First-principles data

formula, case, theory, remark, energy of substitution [eV]
chalcopyrite silver aluminum selenide, "Te_Se center, 1-in-16 replacement", MS0, doubtful: it includes the strain energy of another functional's geometry, 0.64